crystal  symmetry  method  volume [Å³ per atom]
MoCrV5Ti  Immm, #71  DFT-PBEsol  13
HfZr5Al2N2  Amm2  MS-PBEl  17
SnPb4S4Se  Imm2, #44  PET-OMat-S (machine-learned potential)  27
In2CoNi2  P-3m1, #164  DFT-PBEsol  15
ordered CdSe0.6Te0.4  Imm2, #44  DFT-HSE06  31
BaHBrCl  Pm, #6  DFT-PBEsol  26
Pd6SiSb2  P-62m, #189  MACE-MPA-0 (machine-learned potential)  17
SnZrSSe3  Pm, #6  SevenNet-0+D3(BJ) (machine-learned potential)  24